Calculated properties

NbPtGa [F-43m, #216], uniaxial [001] strain of +1% by PET-OMAD-S (machine-learned potential) -> cell volume per atom 18.1 Å3/atom
LaZnAs [Cmcm] by HSE06 -> cell volume per atom 22.5 Å3/atom